r2SCAN+rVV10 run on amorphous hydrogenated silicon carbonitride (a-SiCN:H) containing 39 at.% hydrogen (Si36N22C28H54 model), reaction Si-H + H2S → Si-SH + H2 of one molecule with one Si-H bond, at one 1.5 Å bond picked for a low product, with the attacked Si bonded to 1 H, 1 N and 2 C, and the leaving H to 1 Si, at the transition state (remark: the glass is a bond-switching model) finished: imaginary frequency ω_i of the unstable mode in an otherwise rigid glass = 897 cm^-1, Si–H distance (attacked atom to leaving atom) = 1.73 Å, distance of the molecule's sulfur atom from the attacked silicon atom = 2.93 Å, d(S_molecule–H_transferred) = 1.71 Å, H(leaving)–H(transferred) distance = 0.94 Å